DFT results

formula  system  theory  remark  ²H quadrupole coupling constant C_Q [MHz]  electric field gradient asymmetry parameter
amorphous In-Ga-Zn oxide (In:Ga:Zn = 3:1:1)  H atom (neighbours Zn at 1.62 Å (which has 3 O), In at 2.00 Å (5 O); nearest O at 2.52 and 2.53 Å) at an O vacancy with one H 3.9 Å away (charge -1; as H on metal; the missing O was bonded to 2 In and 1 Zn; the metals nearest to the vacant site are Ga at 1.1 Å, Zn at 1.8 Å, Zn at 2.0 Å, In at 3.3 Å and Zn at 3.4 Å)  HSE06 on r2SCAN geometries  such values missed their lab check, which had only other elements; a learned potential made the glass; it may ionize in a larger cell; metals trap two of the electrons, and in HSE06 such forms are almost never as stable as charge +1  0.057  0.40
amorphous In-Ga oxide (In:Ga = 1:2)  H atom (neighbours Ga at 1.53 Å (which has 3 O); nearest O at 2.24 and 2.69 Å) at an O vacancy holding one H (charge -1; as H on metal; the missing O was bonded to 3 Ga; nearest metals Ga at 1.6 Å, In at 2.2 Å, Ga at 2.3 Å, Ga at 2.9 Å and Ga at 3.4 Å)  r²SCAN  such values missed their lab check, which had only other elements; a learned potential made the glass; metals trap two of the electrons, and in HSE06 such forms are almost never as stable as charge +1  0.083  0.06
amorphous In-Ga-Zn oxide (In:Ga:Zn = 2:1:2)  H atom (neighbours In at 1.89 Å (which has 4 O), In at 1.96 Å (5 O); nearest O at 2.51 and 2.66 Å) at an O vacancy holding two H (charge 0; as two H on metals; the missing O was bonded to 3 In and 1 Zn; nearest metals In at 2.0 Å, Zn at 2.1 Å, In at 2.2 Å, In at 2.3 Å and Zn at 3.6 Å)  LAK on r2SCAN geometries  such values missed their lab check, which had only other elements; a learned potential made the glass  0.052  0.38
amorphous oxide of In and Zn in the atomic ratio 1:5  H atom (of a hydroxyl; nearest O at 0.999 and 1.71 Å; its O has Zn at 2.01 Å (which has 4 O), Zn at 2.06 Å (4 O), In at 2.17 Å (5 O)) at an O vacancy holding two H (charge +2; as one H on metal and a hydroxyl; the missing O was bonded to 4 Zn; nearest metals Zn at 1.9 Å, Zn at 2.0 Å, Zn at 2.2 Å, Zn at 2.4 Å and Zn at 2.7 Å)  LAK on r2SCAN geometries  such values missed their lab check, which had only other elements; a learned potential made the glass  0.194  0.04
amorphous In-Zn oxide (In:Zn = 1:2)  H atom (neighbours Zn at 1.65 Å (which has 4 O), Zn at 1.81 Å (4 O); nearest O at 2.42 and 2.65 Å) at interstitial H (charge -1; as H on metal; nearest metals Zn at 1.7 Å, Zn at 1.8 Å, In at 2.9 Å, Zn at 3.0 Å and Zn at 3.2 Å)  HSE06 on r2SCAN geometries  such values missed their lab check, which had only other elements; a learned potential made the glass; usually not the lowest form at this charge  0.054  0.41
amorphous oxide of In and Ga in the atomic ratio 2:1  H atom (of a hydroxyl; nearest O at 1.004 and 2.71 Å; its O has Ga at 1.98 Å (which has 5 O), In at 2.11 Å (6 O), In at 2.22 Å (6 O); H at 1.287 Å) at two interstitial H from a split H2 (charge 0; as one H on metal and a hydroxyl; the metals nearest to either H are In at 1.7 Å, Ga at 2.5 Å, In at 2.7 Å, In at 2.8 Å and In at 3.0 Å)  LAK on r2SCAN geometries  such values missed their lab check, which had only other elements; a learned potential made the glass  0.193  0.01
amorphous oxide of Ga and Zn in the atomic ratio 1:1  H atom (neighbours Zn at 1.71 Å (which has 3 O), Zn at 1.77 Å (3 O); nearest O at 2.50 and 2.92 Å) at an O vacancy holding two H (charge 0; as two H on metals; the missing O was bonded to 1 Ga and 2 Zn; nearest metals Ga at 1.8 Å, Zn at 2.0 Å, Zn at 2.1 Å, Zn at 2.8 Å and Zn at 3.7 Å)  HSE06 on r2SCAN geometries  such values missed their lab check, which had only other elements; a learned potential made the glass  -0.038  0.84
amorphous In-Ga-Zn oxide (In:Ga:Zn = 10:1:1)  H atom (neighbours Ga at 1.62 Å (which has 4 O), In at 2.17 Å (5 O); nearest O at 2.62 and 2.71 Å) at an O vacancy holding two H (charge 0; as two H on metals; the missing O was bonded to 3 In and 1 Ga; nearest metals Ga at 1.8 Å, In at 2.3 Å, In at 2.4 Å, In at 2.5 Å and In at 3.6 Å)  r²SCAN  such values missed their lab check, which had only other elements; a learned potential made the glass; includes a lasting rearrangement of the glass  0.070  0.08
amorphous In-Ga-Zn-O (In:Ga:Zn = 1:4:1)  H atom (of a hydroxyl; nearest O at 0.989 and 1.63 Å; its O has Ga at 1.85 Å (which has 5 O), Zn at 1.94 Å (4 O)) at an O vacancy holding two H (charge +2; as one H on metal and a hydroxyl; the missing O was bonded to 3 Ga and 1 Zn; nearest metals Ga at 1.8 Å, Ga at 2.0 Å, Ga at 2.4 Å, Zn at 2.7 Å and Ga at 3.5 Å)  LAK on r2SCAN geometries  such values missed their lab check, which had only other elements; a learned potential made the glass  0.209  0.09
amorphous oxide of In and Zn in the atomic ratio 5:1  H atom (neighbours In at 1.78 Å (which has 3 O), In at 2.29 Å (5 O); nearest O at 2.63 and 2.78 Å) at an O vacancy holding one H (charge +1; as H on metal; the missing O was bonded to 4 In; nearest metals In at 2.0 Å, In at 2.4 Å, In at 2.5 Å, In at 2.7 Å and Zn at 3.1 Å)  HSE06 on r2SCAN geometries  such values missed their lab check, which had only other elements; a learned potential made the glass  0.049  0.25
amorphous oxide of Ga and Zn in the atomic ratio 1:2  H atom (neighbours Ga at 1.68 Å (which has 3 O), Zn at 1.73 Å (3 O); nearest O at 2.62 and 2.77 Å) at an O vacancy with one H 4.0 Å away (charge -1; as H on metal; the missing O was bonded to 1 Ga and 2 Zn; the metals nearest to the vacant site are Zn at 1.4 Å, Zn at 1.7 Å, Ga at 2.1 Å, Ga at 3.1 Å and Zn at 3.2 Å)  LAK on r2SCAN geometries  such values missed their lab check, which had only other elements; a learned potential made the glass; metals trap two of the electrons, and in HSE06 such forms are almost never as stable as charge +1  0.075  0.24
amorphous In-Ga-Zn-O (In:Ga:Zn = 2:1:3)  H atom (neighbours Zn at 1.73 Å (which has 3 O), In at 2.41 Å (5 O); nearest O at 2.80 and 2.81 Å) at an O vacancy holding one H (charge +1; as H on metal; the missing O was bonded to 2 In and 2 Zn; nearest metals Zn at 2.0 Å, In at 2.3 Å, In at 2.3 Å, Zn at 3.0 Å and Zn at 3.1 Å)  r²SCAN  such values missed their lab check, which had only other elements; a learned potential made the glass  0.040  0.20
amorphous oxide of In and Zn in the atomic ratio 2:1  H atom (neighbours Zn at 1.59 Å (which has 4 O), Zn at 2.25 Å (5 O); nearest O at 2.67 and 2.73 Å) at interstitial H (charge -1; as H on metal; nearest metals Zn at 1.6 Å, Zn at 2.2 Å, Zn at 2.7 Å, In at 2.8 Å and Zn at 3.0 Å)  LAK on r2SCAN geometries  such values missed their lab check, which had only other elements; a learned potential made the glass; usually not the lowest form at this charge; includes a lasting rearrangement of the glass  0.063  0.06
amorphous oxide of In and Ga in the atomic ratio 1:5  H atom (neighbours Ga at 1.53 Å (which has 3 O), Ga at 1.93 Å (3 O); nearest O at 2.62 and 2.74 Å; H at 1.89 Å) at an O vacancy holding two H (charge 0; as two H on metals; the missing O was bonded to 1 In and 2 Ga; nearest metals Ga at 1.6 Å, Ga at 2.1 Å, In at 2.4 Å, Ga at 3.2 Å and Ga at 3.6 Å)  LAK on r2SCAN geometries  such values missed their lab check, which had only other elements; a learned potential made the glass  0.105  0.06
amorphous In-Ga-Zn-O (In:Ga:Zn = 1:3:6)  H atom (of a hydroxyl; nearest O at 1.001 and 1.66 Å; its O has Ga at 1.87 Å (which has 4 O), Zn at 2.00 Å (4 O)) at interstitial H (charge -1; as a hydroxyl; nearest metals Ga at 2.5 Å, Zn at 2.5 Å, In at 3.0 Å, In at 3.0 Å and Ga at 3.0 Å)  r²SCAN  such values missed their lab check, which had only other elements; a learned potential made the glass; it may ionize in a larger cell; metals trap two of the electrons, and in HSE06 such forms are almost never as stable as charge +1  0.193  0.06
a-In₂O₃  H atom (of a hydroxyl; nearest O at 0.967 and 2.27 Å; its O has In at 2.23 Å (which has 7 O), In at 2.24 Å (6 O), In at 2.52 Å (5 O)) at interstitial H (charge -1; as a hydroxyl; nearest metals In at 2.5 Å, In at 2.7 Å, In at 2.9 Å, In at 2.9 Å and In at 3.1 Å)  HSE06 on r2SCAN geometries  such values missed their lab check, which had only other elements; a learned potential made the glass; the structure isn't a minimum in HSE06; it may ionize in a larger cell; metals trap two of the electrons, and in HSE06 such forms are almost never as stable as charge +1  0.305  0.03
amorphous InGaZnO4  H atom (of a hydroxyl; nearest O at 0.995 and 1.65 Å; its O has In at 2.10 Å (which has 6 O), In at 2.14 Å (5 O)) at interstitial H (charge +1; as a hydroxyl; nearest metals Zn at 2.6 Å, In at 2.6 Å, Ga at 2.6 Å, In at 2.7 Å and Zn at 2.8 Å)  r²SCAN  such values missed their lab check, which had only other elements; a learned potential made the glass; includes a lasting rearrangement of the glass  0.200  0.11
amorphous Ga2O3  H atom (neighbours Ga at 1.60 Å (which has 3 O), Ga at 1.98 Å (4 O); nearest O at 2.62 and 2.64 Å) at an O vacancy holding two H (charge 0; as two H on metals; the missing O was bonded to 3 Ga; nearest metals Ga at 1.7 Å, Ga at 2.1 Å, Ga at 2.9 Å, Ga at 3.2 Å and Ga at 3.5 Å)  r²SCAN  such values missed their lab check, which had only other elements; a learned potential made the glass  0.070  0.30
amorphous oxide of Ga and Zn in the atomic ratio 1:5  H atom (neighbours Zn at 1.67 Å (which has 3 O), Zn at 1.74 Å (4 O), Zn at 2.22 Å (4 O); nearest O at 2.41 and 2.65 Å) at interstitial H (charge -1; as H on metal; nearest metals Zn at 1.7 Å, Zn at 1.7 Å, Zn at 2.2 Å, Zn at 2.8 Å and Zn at 3.4 Å)  HSE06 on r2SCAN geometries  such values missed their lab check, which had only other elements; a learned potential made the glass; usually not the lowest form at this charge  0.054  0.25
amorphous In-Ga-Zn-O (In:Ga:Zn = 2:3:1)  H atom (neighbours In at 1.72 Å (which has 3 O), Ga at 2.01 Å (3 O); nearest O at 2.48 and 2.67 Å) at an O vacancy holding two H (charge 0; as two H on metals; the missing O was bonded to 2 In and 1 Ga; nearest metals Ga at 1.8 Å, In at 2.1 Å, In at 2.5 Å, Ga at 3.0 Å and Zn at 3.0 Å)  r²SCAN  such values missed their lab check, which had only other elements; a learned potential made the glass  0.078  0.10
amorphous In-Ga-Zn-O (In:Ga:Zn = 1:1:2)  H atom (neighbours Zn at 1.70 Å (which has 3 O), Zn at 1.75 Å (4 O); nearest O at 2.58 and 2.83 Å) at an O vacancy with one H 4.8 Å away (charge -1; as H on metal; the missing O was bonded to 1 In and 2 Zn; the metals nearest to the vacant site are In at 1.4 Å, Zn at 2.0 Å, Zn at 2.5 Å, Zn at 3.1 Å and Zn at 3.3 Å)  LAK on r2SCAN geometries  such values missed their lab check, which had only other elements; a learned potential made the glass; metals trap two of the electrons, and in HSE06 such forms are almost never as stable as charge +1  -0.037  0.71
amorphous oxide of Ga and Zn in the atomic ratio 2:1  H atom (neighbours Ga at 1.59 Å (which has 4 O); nearest O at 2.40 and 2.53 Å) at interstitial H (charge -1; as H on metal; nearest metals Ga at 1.6 Å, Ga at 2.5 Å, Zn at 2.6 Å, Ga at 2.9 Å and Ga at 3.1 Å)  LAK on r2SCAN geometries  such values missed their lab check, which had only other elements; a learned potential made the glass; usually not the lowest form at this charge  0.067  0.08
amorphous In-Ga-Zn-O (In:Ga:Zn = 1:3:2)  H atom (of a hydroxyl; nearest O at 0.997 and 1.61 Å; its O has Ga at 2.02 Å (which has 3 O), Zn at 2.03 Å (5 O), Ga at 2.12 Å (5 O)) at interstitial H (charge -1; as a hydroxyl; nearest metals Ga at 2.5 Å, Zn at 2.5 Å, Zn at 2.6 Å, Ga at 2.7 Å and In at 2.9 Å)  r²SCAN  such values missed their lab check, which had only other elements; a learned potential made the glass; metals trap two of the electrons, and in HSE06 such forms are almost never as stable as charge +1; includes a lasting rearrangement of the glass  0.195  0.02
amorphous In-Ga-Zn-O (In:Ga:Zn = 3:2:1)  H atom (of a hydroxyl; nearest O at 0.973 and 2.18 Å; its O has Ga at 1.96 Å (which has 4 O), In at 2.17 Å (6 O)) at interstitial H (charge -1; as a hydroxyl; nearest metals Ga at 2.5 Å, In at 2.6 Å, Zn at 2.6 Å, Zn at 3.0 Å and In at 3.1 Å)  LAK on r2SCAN geometries  such values missed their lab check, which had only other elements; a learned potential made the glass; it may ionize in a larger cell; metals trap two of the electrons, and in HSE06 such forms are almost never as stable as charge +1; includes a lasting rearrangement of the glass  0.279  0.05
amorphous oxide of In and Ga in the atomic ratio 3:1  H atom (neighbours In at 1.95 Å (which has 4 O), In at 2.07 Å (5 O), In at 2.08 Å (4 O), In at 2.43 Å (6 O); nearest O at 2.38 and 2.39 Å) at interstitial H (charge -1; as H on metal; nearest metals In at 2.0 Å, In at 2.1 Å, In at 2.1 Å, In at 2.4 Å and In at 4.0 Å)  r²SCAN  such values missed their lab check, which had only other elements; a learned potential made the glass; usually not the lowest form at this charge; the sign means little, as η is near 1  -0.022  0.93
amorphous In-Ga-Zn-O (In:Ga:Zn = 5:1:6)  H atom (neighbours Ga at 1.55 Å (which has 3 O); nearest O at 2.59 and 2.76 Å) at an O vacancy holding two H (charge 0; as one H on metal and a hydroxyl; the missing O was bonded to 2 In and 1 Ga; nearest metals Ga at 1.9 Å, In at 2.3 Å, In at 2.5 Å, Zn at 3.2 Å and Zn at 3.8 Å)  LAK on r2SCAN geometries  such values missed their lab check, which had only other elements; a learned potential made the glass; it may ionize in a larger cell  0.082  0.10
amorphous Ga-Zn oxide (Ga:Zn = 5:1)  H atom (of a hydroxyl; nearest O at 1.001 and 1.61 Å; its O has Ga at 1.89 Å (which has 5 O), Ga at 1.89 Å (4 O)) at interstitial H (charge -1; as a hydroxyl; nearest metals Ga at 2.4 Å, Ga at 2.5 Å, Ga at 2.5 Å, Ga at 2.6 Å and Zn at 2.6 Å)  r²SCAN  such values missed their lab check, which had only other elements; a learned potential made the glass; metals trap two of the electrons; includes a lasting rearrangement of the glass  0.185  0.17
amorphous oxide of In and Ga in the atomic ratio 1:1  H atom (neighbours In at 1.80 Å (which has 4 O), In at 2.02 Å (4 O); nearest O at 2.69 and 2.76 Å) at an O vacancy holding two H (charge 0; as two H on metals; the missing O was bonded to 3 In and 1 Ga; nearest metals In at 1.9 Å, In at 2.1 Å, Ga at 2.4 Å, In at 2.5 Å and In at 3.9 Å)  r²SCAN  such values missed their lab check, which had only other elements; a learned potential made the glass  0.064  0.24
amorphous In-Ga-Zn oxide (In:Ga:Zn = 4:2:3)  H atom (neighbours Zn at 1.64 Å (which has 3 O), In at 2.03 Å (4 O); nearest O at 2.68 and 2.77 Å) at an O vacancy holding one H (charge -1; as H on metal; the missing O was bonded to 2 In and 2 Zn; nearest metals In at 1.7 Å, In at 2.1 Å, Zn at 2.3 Å, Zn at 2.3 Å and In at 3.2 Å)  HSE06 on r2SCAN geometries  such values missed their lab check, which had only other elements; a learned potential made the glass; metals trap two of the electrons, and in HSE06 such forms are almost never as stable as charge +1  0.066  0.15
amorphous In-Ga-Zn-O (In:Ga:Zn = 1:1:4)  H atom (of a hydroxyl; nearest O at 1.008 and 1.69 Å; its O has Ga at 1.92 Å (which has 5 O), Zn at 2.00 Å (4 O), In at 2.35 Å (6 O)) at interstitial H (charge +1; as a hydroxyl; nearest metals Zn at 2.4 Å, Ga at 2.4 Å, Zn at 2.6 Å, In at 2.7 Å and Ga at 2.8 Å)  LAK on r2SCAN geometries  such values missed their lab check, which had only other elements; a learned potential made the glass; includes a lasting rearrangement of the glass  0.176  0.10